DFT results

Q: What does r2SCAN meta-GGA give for substitutional Mn at the Ru site of the Σ5 (310)[001] symmetric tilt grain boundary in CsCl-type RuAl (Ru substitutional site, 1.7 Å off the boundary plane, 1 solute/0.84 nm²) (remark: not checked against measurements)?
A: The ΔE_seg from a substitutional site in bulk RuAl (negative = attractive) is 0.24 eV.